{"formula": "KSbCl6", "sg": "C2/c", "case": "121Sb Mössbauer spectrum", "xc": "r2SCAN+rVV10", "isomer shift against InSb (Sb) [mm/s]": 4.71, "quadrupole coupling (Sb) [mm/s]": 1.26, "field gradient Vzz (Sb) [×10²¹ V/m²]": -2.87, "field gradient's asymmetry (Sb)": 0.46}
{"formula": "Ta2NbRh3", "sg": "P4/mmm", "xc": "DFT (r2SCAN)", "interband ε2 (3 eV)": 19, "interband ε2 (5 eV)": 13}
{"formula": "Y2PdPt", "sg": "Pmc21", "xc": "DFT (r2SCAN)", "resistivity times mean free path along worst axis [×10⁻¹⁶ Ω m²]": 23.8}
{"formula": "CaIrF6", "sg": "C2/m", "xc": "r2SCAN+rVV10 shifted to the HSE06 gap", "refractive index at long wavelengths": 1.64, "electronic permittivity": 2.69, "refractive index at 589 nm": 1.68, "birefringence at long wavelengths": 0.079, "birefringence at 589 nm": 0.076, "onset of direct absorption at 1 per μm [eV]": 2.40}
{"formula": "Na₂CeTbSe₄", "sg": "P2/m", "xc": "r2SCAN+rVV10", "net moment without the 4f moments of Tb [μB per formula unit]": 1, "magnetisation without the 4f moments of Tb [T]": 0.055}
{"formula": "Eu₄Ir", "sg": "I4₁/amd", "xc": "DFT (r2SCAN)", "mean Bader charge (Eu) [e]": 0.62, "mean Bader charge (Ir) [e]": -2.48}
{"formula": "Sr3GaSn2", "sg": "Pnma", "xc": "DFT (r2SCAN)", "plasma frequency [eV]": 1.81, "rms Fermi velocity [×10⁵ m/s]": 2.84, "resistivity times mean free path [×10⁻¹⁶ Ω m²]": 46.7, "lowest plasma frequency [eV]": 0.73, "highest plasma frequency [eV]": 2.93, "resistivity times mean free path along best axis [×10⁻¹⁶ Ω m²]": 19.3}
{"formula": "RaFeAtO6", "sg": "P312", "xc": "r2SCAN+U", "mean Bader charge (Ra) [e]": 1.75, "mean Bader charge (Fe) [e]": 1.93, "mean Bader charge (At) [e]": 3.29, "mean Bader charge (O) [e]": -1.16}
{"formula": "TbHoCF₂", "sg": "P3m1", "xc": "DFT (r2SCAN)", "volume [Å³/atom]": 14.6}
{"formula": "BaAg₂ZnIn", "sg": "Imm2", "xc": "DFT (r2SCAN)", "permittivity at 633 nm (ε1)": -12, "permittivity at 633 nm (ε2)": 11}
{"formula": "Na₂Hf₂ZrS₆", "sg": "C2/m", "xc": "DFT (r2SCAN)", "unscreened plasma energy of free electrons [eV]": 3.44, "least unscreened plasma energy over polarisations [eV]": 0.94, "lowest plasmon [eV]": 1.60, "width of clear window above plasmon [eV]": 1.00, "sunlight absorbed by an opaque piece [%]": 65, "daylight through a 10 nm film [%]": 91}
{"formula": "C₁₄H₂₄Cl₂N₄O₁₀", "sg": "P-1", "xc": "r2SCAN+rVV10", "energy above hull [meV/atom]": 491, "cohesive energy [eV/atom]": 4.21, "density [g/cm³]": 1.63}
{"formula": "HfTiZn2In", "sg": "Amm2", "xc": "DFT (r2SCAN)", "states at Fermi level with spin-orbit coupling [per eV per atom]": 0.47}
{"formula": "Sc₂Ga₂Al₃", "sg": "C2/m", "xc": "DFT (r2SCAN)", "interband ε2 (0.5 eV)": 70, "interband ε2 (0.75 eV)": 48, "interband ε2 (1 eV)": 36, "interband ε2 (1.25 eV)": 28, "interband ε2 (1.5 eV)": 25, "interband ε2 (2 eV)": 22}
{"formula": "CH₃O₇PrS", "sg": "P4₃", "xc": "r2SCAN+rVV10", "electron density of states mass [m_e]": 7.7, "effective density of conduction states at 300 K [per cm³]": 5.4e+20, "distance to the next conduction band [eV]": 0.01, "hole mass [m_e]": 4.3, "hole density of states mass [m_e]": 3.9, "effective density of valence states at 300 K [per cm³]": 1.9e+20}
{"formula": "Ni₃AgO", "sg": "Pm-3m", "xc": "DFT (r2SCAN)", "reflectance (450 nm) [%]": 43, "reflectance (550 nm) [%]": 41, "reflectance (633 nm) [%]": 43, "reflectance (650 nm) [%]": 44}
{"formula": "ScHf₂Rh₅", "sg": "Pbam", "xc": "DFT (r2SCAN)", "mean interband ε2 from 800 to 2500 nm": 36}
{"formula": "Li4Cd2Sn", "sg": "R-3m", "xc": "DFT (r2SCAN)", "energy of formation [eV/atom]": -0.35}
{"formula": "Ba2MnIrO6", "sg": "Fm-3m", "xc": "r2SCAN+U", "effective density of valence states at 300 K [per cm³]": 2.2e+20, "distance to the next valence band of its spin [eV]": 0.00, "distance to the valence top of the other spin [eV]": 0.53}
{"formula": "Mg₃B₇O₁₃Cl", "sg": "F-43c", "xc": "DFT (r2SCAN)", "distance to the next valence band [eV]": 0.00}
{"formula": "Sc₅ON₄", "sg": "Immm", "xc": "DFT (r2SCAN)", "interband ε2 (3 eV)": 1.9, "interband ε2 (5 eV)": 5.0}
{"formula": "Na₂CdInO₄", "sg": "P2/m", "xc": "DFT (r2SCAN)", "magnetisation [T]": 0.12, "spin polarisation at Fermi level [%]": -100}
{"formula": "C₁₅H₁₃N₃O₃", "sg": "P-1", "xc": "r2SCAN+rVV10 shifted to the HSE06 gap", "refractive index at 589 nm (at 18° from b)": 1.69, "refractive index at 589 nm (at 42° from a)": 2.00, "refractive index at 589 nm (at 28° from c)": 2.15}
{"formula": "B2 RhZn", "xc": "DFT (r2SCAN)", "volume [Å³/atom]": 13.3}
{"formula": "Cu₃TiS₄", "sg": "I-42m", "xc": "DFT (r2SCAN)", "magnetisation [T]": 0.070, "spin polarisation at Fermi level [%]": -58}
{"formula": "Ba₂Sr₅", "sg": "C2/c", "xc": "DFT (r2SCAN)", "net moment [μB/atom]": 0.03}
{"formula": "C₁₉H₁₅ClN₄O", "sg": "Cc", "xc": "r2SCAN+rVV10", "energy of formation [eV/atom]": -0.06}
{"formula": "Rh₄Pt₅Cu", "sg": "P4/mmm", "xc": "DFT (r2SCAN)", "mean Bader charge (Rh) [e]": 0.21, "mean Bader charge (Pt) [e]": -0.24, "mean Bader charge (Cu) [e]": 0.38}
{"formula": "Cs2Bi2PaS6", "sg": "C2/m", "xc": "r2SCAN+rVV10", "sizes of spin moments (with spin-orbit coupling, Pa) [μB]": 0.81, "net spin moment (with spin-orbit coupling) [μB per formula unit]": 0.90}
{"formula": "Y₂CuSn₄", "sg": "Amm2", "xc": "DFT (r2SCAN)", "states at the Fermi level per eV per atom of its element (Y 4d)": 0.45, "states at the Fermi level per eV per atom of its element (Cu 3d)": 0.090, "states at the Fermi level per eV per atom of its element (Sn 5s)": 0.029, "states at the Fermi level per eV per atom of its element (Sn 5p)": 0.20}
{"formula": "MnFeO(BO₃)", "sg": "Pnma", "xc": "hybrid DFT (HSE06)", "computed band gap [eV]": 1.52}
{"formula": "Sc2CoCuIn4", "sg": "Amm2", "xc": "DFT (r2SCAN)", "nearest neighbours (Co–In) [Å]": 2.62, "nearest neighbours (Cu–In) [Å]": 2.64, "nearest neighbours (Sc–Co) [Å]": 2.79, "nearest neighbours (Sc–Cu) [Å]": 2.87}